DFT results

Task: estimate the r2SCAN result for interstitial H next to interstitial H in α-Al2O3 (R-3c) (charge 0, Ci symmetry, local vibrational mode: the highest of 5, mainly a stretch of H-H).
Answer: vibrational frequency in the harmonic approximation 4741 cm-1 and harmonic wavenumber with deuterium substituted for both of the defect's hydrogen atoms 3354 cm-1

Task: estimate the rev-vdW-DF2 result for the reaction CH3C* → CH3* + C* on Co(0001) (remark: this method missed its lab check).
Answer: transition-state energy relative to the adsorbed reactant 1.74 eV

Q: What does r2SCAN with half a core hole give for an O atom (neighbours In at 2.15 Å (which has 6 O), In at 2.17 Å (5 O), In at 2.22 Å (6 O), Zn at 2.34 Å (5 O)) in amorphous In-Ga-Zn oxide (In:Ga:Zn = 5:1:6) (defect-free, quenched sample 1, 1 eV broadening, energy scale calibrated to ZnO's measured peak) (remark: not checked against measurements; a learned potential made the glass)?
A: The oxygen K-edge photoabsorption cross section at peak 1 of 3 is 1.05 Mb, the cross section at the 2nd of 3 maxima in the O K-edge NEXAFS is 0.77 Mb and the photoabsorption cross-section σ at the 3rd of 3 O K-edge peaks is 0.78 Mb.

Q: What does r2SCAN+rVV10 give for a Ge atom (in Cl3GeH2HfO3; bonded to 3 O, and to O of the surface) of the adsorbed product of the step Ge-O-H* + HfCl4 → Ge-O-HfCl3* + HCl (earlier: GeCl4 binds at O-H and loses Cl as HCl, then H2O replaces the grafted group's Cl with OH, releasing HCl (three times)) on OH-terminated α-cristobalite SiO<sub>2</sub>(101) bearing 4.9 single Si–OH groups per square nanometer (θ = 0.61 nm⁻²) (remark: the product may have lower forms)?
A: The distance from Ge to its nearest bonded O neighbour is 1.73 Å, the max. Ge-O bond distance is 1.75 Å, the germanium–oxygen bond distance to the surface is 1.78 Å and the height above the topmost non-hydrogen atom of the adsorbate-free surface is 1.1 Å.

Task: estimate the r2SCAN+rVV10 result for the reaction Y* + CH3OH(g) → Y(OCH3)* + H* (on O) at a top Y atom (originally bonded to 5 O) on bare bixbyite Y2O3(111) (1.94 nm² cell) (remark: not checked against measurements; a state may be metastable).
Answer: reaction energy of the ligand's uptake -0.67 eV

Task: estimate the PBEsol result for oxygen diffusing interstitially in Au (path: the lowest for long-range travel).
Answer: E<sub>m</sub> 0.57 eV

Task: estimate the HSE06 (relaxed in HSE06) result for a single N<sub>2</sub> molecule in an interstitial position in amorphous InGaZnO<sub>4</sub> (void-adjacent site where it sits as molecular N<sub>2</sub> in charge state 0, neither N bonded to a metal, E<sub>F</sub> at the CBM, relative to N<sub>2</sub> gas) (remark: a learned potential made the glass; not checked against measurements; without dispersion; one site in one model).
Answer: charged-state formation energy (q = 0) 0.92 eV

Q: What does harmonic transition-state theory on RPBE//rev-vdW-DF2 give for the splitting of surface-bound Mo(NH<sub>3</sub>)Cl into surface-bound Mo(NH<sub>3</sub>) and one chlorine adatom on the (001) face of beta-Mo<sub>2</sub>N terminated by molybdenum and nitrogen?
A: The log10 of the forward rate constant in s⁻¹ at 200 °C is 10.2, the log10 of the forward rate constant in s⁻¹ at 300 °C is 10.7, the log10 of the forward rate constant in s⁻¹ at 400 °C is 11.0 and the log₁₀(k_−1/s⁻¹), reverse step, per site with θ = 1 for each reacting adsorbate, T = 300 °C is 12.4.

Task: estimate the DD-r2SCAN result for Rh on Si's site in zinc-blende SiGe (F-43m) (an ordered alloy, net spin 0 μB at charge +1 and 1 μB at charge 0) (remark: the same atoms are lower as another defect; such values missed their lab check).
Answer: FWHM at 0 K of the luminescence from electron capture by a centre of charge +1 0.09 eV and emission FWHM at 0 K for hole capture in charge state 0 0.10 eV

Q: What does CCSD(T)//ωB97X-D3(BJ) give for the gas-phase ion-pair formation e⁻ + GeH3(tBu) → GeH2(tBu)⁺ + H⁻ + e⁻ (remark: not checked against measurements)?
A: The thermodynamic threshold (T = 0 K) is 9.92 eV.

Task: estimate the ωB97M-V//r2SCAN+rVV10 result for HfF4 adsorbed on amorphous Si3N4 with 4.3 NH2 and 4.3 NH per nm² (coverage 0.86 per nm², intact) (remark: not checked against measurements; one small patch, and a learned potential made the glass; the surface is metastable, as it has a lower form).
Answer: E<sub>ad</sub> (negative values indicate attraction to the surface) -2.26 eV

Q: What does r2SCAN+rVV10 give for a shorted capacitor of wurtzite AlN (0001) between O-ended RuO2(100) electrodes (8 cation planes thick, rutile RuO2 strained to fit the film, single domain) (remark: the same calculation in HSE06 missed its lab check; an electrode reconstructed; an interface reacted)?
A: The n-type Schottky barrier with polarisation pointing away from the interface is 3.76 eV, the electron SBH at the interface on the head side of the polarization vector is 2.29 eV, the hole barrier height for polarization directed away from the interface is 1.13 eV and the hole Schottky barrier height with polarization pointing toward the interface is 2.60 eV.

Q: What does r2SCAN-D4//ωB97X-D3(BJ) give for the gas-phase DEA reaction PbF<sub>3</sub> + e⁻ → PbF<sub>2</sub> + F⁻ (remark: not checked against measurements)?
A: The thermodynamic threshold (T = 0 K) is -1.57 eV.

Q: What does ωB97M-V//ωB97X-D3(BJ) give for the gas-phase reaction NH3 + Si(OH)(OSiH3)3 → H2O + Si(NH2)(OSiH3)3 (second reactant: a molecular model of a lone silanol; surface modeled: silica) (remark: not checked against measurements)?
A: The molar reaction enthalpy Δ<sub>r</sub>H at T = 298 K is 42.6 kJ mol⁻¹, the ΔG<sub>rxn</sub> (100 °C, 1 bar) is 43.4 kJ mol⁻¹, the ΔG<sub>rxn</sub> (200 °C, 1 bar) is 43.2 kJ mol⁻¹, the ΔG<sub>rxn</sub> (300 °C, 1 bar) is 42.9 kJ mol⁻¹ and the ΔG<sub>rxn</sub> (400 °C, 1 bar) is 42.5 kJ mol⁻¹.

Q: What does TASK give for a V_O + NH complex near the a-HfO<sub>2</sub>/a-In<sub>2</sub>O<sub>3</sub> interface (5.4 Å into the a-HfO<sub>2</sub> from interface 1) (remark: one site in one model; shallow levels aren't counted; the passivant doesn't stay bonded at the defect; includes a wider rearrangement of the stack)?
A: The stable charge state at the a-In<sub>2</sub>O<sub>3</sub> VBM is 4 e and the stable charge state with the Fermi level at the conduction band minimum of a-In<sub>2</sub>O<sub>3</sub> is 0.00 e.

Q: What does r2SCAN give for an In atom (neighbours O at 2.08, 2.09, 2.15 and 2.32 Å; nearest metal Zn at 3.01 Å; 2.03 Å from the defect) with the most spin in its sphere at an O vacancy (charge +1; the missing O was bonded to 4 In; nearest metals In at 2.0 Å, In at 2.4 Å, In at 2.6 Å, In at 2.6 Å and Zn at 3.3 Å) in a-In–Ga–Zn–O with cation ratio In:Ga:Zn = 5:1:3 (remark: a learned potential made the glass; it may ionize in a larger cell)?
A: The s-channel spin population in the atom's projector augmented-wave sphere is 0.115 electrons, the atomic p spin population (PAW sphere) is 0.072 electrons and the d contribution to the atomic spin moment inside the PAW sphere is 0.006 electrons.

Task: estimate the r2SCAN result for Zr<sub>5</sub>Pb<sub>3</sub>Si (P6<sub>3</sub>/mcm) (r²SCAN geometry).
Answer: ballistic conductance per unit area across the (0001) plane 0.403 ×10¹⁵ S/m², ballistic conductance per unit area across the (10-10) plane 0.254 ×10¹⁵ S/m², ballistic conductance per unit area across the (11-20) plane 0.258 ×10¹⁵ S/m² and ballistic conductance per unit area across the (10-11) plane 0.371 ×10¹⁵ S/m²

Task: estimate the transition-state theory on HSE06-D3(BJ)//r2SCAN+rVV10 result for the reaction MoCp2H2 → MoH(C5H5)2* + H* (MoCp2H2 = bis(cyclopentadienyl)dihydridomolybdenum) on amorphous MoO3 with 4.1 OH per nm² (a model of molybdenum's native oxide) (1.46 nm² cell, gas at 10 Pa) (remark: r2SCAN+rVV10 missed its lab check on sticking probabilities; one patch of a glass that a learned potential made; the path was followed in a higher electronic state; the product can fall back, so it assumes a further step that takes 1 s; with estimated vibrations).
Answer: log10 of the net turnover frequency in s⁻¹ at 150 °C, neglecting competing reactions -15.4, log10 of the net turnover frequency in s⁻¹ at 250 °C, neglecting competing reactions -12.4, log10 of the net turnover frequency in s⁻¹ at 350 °C, neglecting competing reactions -10.3 and log10 of the net turnover frequency in s⁻¹ at 450 °C, neglecting competing reactions -8.8

Q: What does scalar-relativistic Hartree-Fock give for the Mg–Tl pair (neutral atoms, isolated) (zero of energy at infinitely separated atoms, lowest electronic state obtained) (remark: not checked against measurements; lacks spin-orbit coupling, which matters here)?
A: The interatomic potential energy U(r) at r = 2.6 Å is 0.386 eV and the interatomic potential energy U(r) at r = 2.8 Å is 0.139 eV.

Q: What does transition-state theory with Eckart tunneling on PW6B95-D3(BJ)//ωB97X-D3(BJ) (ωB97X-V for some structures) give for the gas-phase oxygen transfer Ru(PhEt) + N2O → RuO(PhEt) + N2 (PhEt: ethylbenzene) (remark: the same calculation in ωB97M-V missed its lab check on rates; a lower saddle may exist; needs a change of spin, so may be far slower; overstated, as the saddle lies below the reactants)?
A: The log10(k<sub>∞</sub>/cm³ molecule⁻¹ s⁻¹) at 100 °C on the triplet surface is -12.2, the log10(k<sub>∞</sub>/cm³ molecule⁻¹ s⁻¹) at 200 °C on the triplet surface is -12.7, the log10(k<sub>∞</sub>/cm³ molecule⁻¹ s⁻¹) at 300 °C on the triplet surface is -12.9 and the log10(k<sub>∞</sub>/cm³ molecule⁻¹ s⁻¹) at 400 °C on the triplet surface is -13.1.

Q: What does rev-vdW-DF2 give for the reaction IrF6(g) + 3 chd(g) → Ir(s) + 3 C6H6(g) + 6 HF(g) (chd: 1,3-cyclohexadiene) (remark: this method missed its lab check, putting depositions too far uphill)?
A: The reaction energy (electronic) is -6.56 eV, the ΔG<sub>rxn</sub> (200 °C, each gas at 1 bar) is -9.97 eV, the ΔG<sub>rxn</sub> (300 °C, each gas at 1 bar) is -10.63 eV and the ΔG<sub>rxn</sub> (400 °C, each gas at 1 bar) is -11.30 eV.

Task: estimate the B2GP-PLYP-D3(BJ)//ωB97X-D3(BJ) result for gaseous Zn(allyl)Me (name: (allyl)(methyl)zinc) (remark: not checked against measurements; the ion is at best metastable).
Answer: electron affinity E(optimized neutral) − E(optimized anion) -0.28 eV and anion vertical detachment energy 0.35 eV

Q: What does CCSD(T) with measured sublimation enthalpies and rev-vdW-DF2's formation energy of the solid give for the reaction 2 Ni(dmap)2(g) + SiH3N(CH3)2(g) → Ni2Si(s) + 4 CH3N(CH3)CH2C(CH3)O(g) + CH3NCH2(g) + 4 H2(g) (dmap: 1-dimethylamino-2-propoxide)?
A: The Δ<sub>r</sub>H(298 K) is 2.37 eV.

Q: What does B3LYP-D4/C-PCM with 12 explicit outer waters give for aqueous C10H9N2⁺ (singlet, protonated at ring N; ligand, in any protonation state: 2,2′-bipyridine) (remark: a structure keeps a stray imaginary mode)?
A: The average number of H-bonds donated to outer-shell waters is 1 and the mean number of HOH···solute hydrogen bonds from the outer waters is 1.

Task: estimate the HSE06 + Boltzmann transport with a constant relaxation time result for YCuIn (P-62m) (r²SCAN geometry) (remark: the same calculation in r2SCAN missed its lab check on Hall coefficients for a constant mean free path; so anisotropic that a polycrystal's value can lie far from the mean).
Answer: ordinary R<sub>H</sub> (B ∥ a, B → 0, 295 K) 2.05 ×10⁻¹⁰ m³/C, low-field ordinary Hall coeff. (295 K, B ∥ c, n-type negative) 19.1 ×10⁻¹⁰ m³/C and ordinary R<sub>H</sub> at 295 K (low-field limit, directional average, negative if electron-like) 7.73 ×10⁻¹⁰ m³/C

Q: What does rev-vdW-DF2 give for the in-layer Al interstitial defect in free-standing ML 2H-WSe<sub>2</sub> (remark: the same atoms are lower as another defect; not checked against measurements)?
A: The uncharged-defect formation energy (μ_Al from bulk fcc Al) is 4.35 eV.

Q: What does dielectric-dependent range-separated hybrid r2SCAN give for freestanding 1T-PtSe<sub>2</sub> monolayer with one H adatom?
A: The stable defect charge q (E<sub>F</sub> = midgap) is 0.00 e, the highest thermodynamically stable charge state is 1 e and the lowest accessible stable charge state q is -1 e.

Task: estimate the r2SCAN result for Cl on O's site next to interstitial O in monoclinic ZrO2 (P21/c) (charge -1, on the O site with 3 Zr at 2.05 to 2.16 Å) (remark: such values missed their lab check).
Answer: O 1s binding energy shift relative to defect-free bulk in the initial-state approximation (single atom 5.8 Å from the defect centre) -0.41 eV

Task: estimate the transition-state theory on optB88-vdW//r2SCAN+rVV10 (no better than guessing on published processes) result for the initial uptake of tricarbonyl(trimethylenemethane)ruthenium after the inhibitor aniline (100 Pa; a full layer wherever it stays) on bare Ru(0001) versus amorphous SiO2 with 4.1 OH per nm² (precursor at 10 Pa) (remark: r2SCAN+rVV10 missed its lab check on sticking probabilities; first steps on ideal surfaces, not a film's selectivity; one patch of a glass that a learned potential made; the reference surface relaxed to a lower form; the slab has a lower form; this approach missed its lab check on selectivity; uptake on Ru(0001) may be too high).
Answer: log10(R_Ru(0001)/R_SiO<sub>2</sub>) for uptake at 150 °C 4.6

Task: estimate the r2SCAN result for the Σ51 (117)[1-10] symmetric tilt grain boundary in rock-salt TiC (remark: not checked against measurements).
Answer: W<sub>sep</sub> referenced to bulk-cut surfaces after relaxation 3.51 J/m² and work of separation of the perfect crystal along the grain boundary planes 5.53 J/m²

Q: What does r2SCAN+rVV10 give for one Ne atom in a-TiO<sub>2</sub> (at the migration bottleneck of one glass model, inside a ring with 5 Ti and 5 O members, centred 1.64 Å from the nearest atom before gas insertion, tightest contact 2.23 Å from guest Ne to host O) (remark: a learned potential made the glass)?
A: The length of the diffusive jump over the energy barrier is 4.9 Å, the maximum host-atom displacement between the endpoints of the migration step is 0.2 Å, the migration energy E<sub>m</sub> for that individual jump from its shallower side, computed with coarser settings is 1.13 eV and the E<sub>TS</sub> − E(deeper site) for that single hop at coarser settings is 1.61 eV.

Q: What does LAK on r2SCAN geometries give for a Ga atom (neighbours O at 1.85, 1.85, 1.93 and 1.96 Å; nearest metal In at 3.05 Å; 1.97 Å from the defect) at an O vacancy holding one H (charge 0; as H on metal; the missing O was bonded to 1 In and 2 Ga; nearest metals In at 1.6 Å, Ga at 2.0 Å, Ga at 2.7 Å, Ga at 3.5 Å and In at 3.7 Å) in amorphous indium gallium oxide with an atomic In:Ga ratio of 1:1 (remark: a learned potential made the glass; this form is never the stable one in HSE06)?
A: The s-channel spin population in the atom's projector augmented-wave sphere is 0.004 electrons, the atomic p spin population (PAW sphere) is 0.017 electrons and the d contribution to the atomic spin moment inside the PAW sphere is 0.012 electrons.